Computed values

rev-vdW-DF2//r2SCAN+rVV10 run on amorphous SiO₂ with 4.1×10¹⁴ OH/cm², reaction O-H* + TiCl4 → O-TiCl3* + HCl at a full inhibitor layer of bis(dimethylamino)dimethylsilane (bound by SiMe2(NMe2)2 + H* → SiC4H12N* + C2H7N; 2.1 per nm²), 1.45 nm² periodic slab model (remark: not checked against measurements; one patch of a glass that a learned potential made; the slab has a lower form) finished: ETS relative to the separated reactants = 0.15 eV, ETS − EIS, with the adsorbed state as initial state (IS) = 0.54 eV, reaction energy to the adsorbed products, relative to the separated reactants = -0.07 eV, reaction energy between isolated reactants and isolated products = 0.00 eV